r2SCAN run on N substituting for Ge or Si at the Ti₅Si₃(0001)/Si₀.₅Ge₀.₅(111) interface, 1.88×10¹⁴ cm⁻² (remark: another sort of site lies lower; the contact is strongly strained; the reference site may not be converged; a lone dopant may differ; an idealized interface; this method failed its lab check) finished: segregation energy from bulk Si₀.₅Ge₀.₅ = -4.25 eV, segregation energy from bulk Ti₅Si₃ = -3.46 eV, impurity transfer energy from bulk Si₀.₅Ge₀.₅ to bulk Ti₅Si₃ = -0.79 eV